formula & case & method & remark & Zn 2p chemical shift in binding energy, referenced to the average of all Zn sites in the defect-free film [eV] \\
\hline
a-InGaZnO$_{4}$ (cooling rate 3 K/ps) & Zn atom (with a share of the trapped electrons; neighbours O at 1.95, 1.96 and 2.10 Å; nearest metal In at 2.49 Å; 3.08 Å from the defect) at interstitial H (charge -1; as a hydroxyl; nearest metals Ga at 2.3 Å, Zn at 2.5 Å, Zn at 2.6 Å, In at 3.0 Å and Zn at 3.1 Å) & LAK ΔSCF on r²SCAN geometries & not checked against measurements; a learned potential made the glass; it may ionize in a larger cell; metals trap two of the electrons, and in HSE06 such forms are almost never as stable as charge +1; without the cell's charged background, about 0.2 eV higher per unit of positive charge & -0.13 \\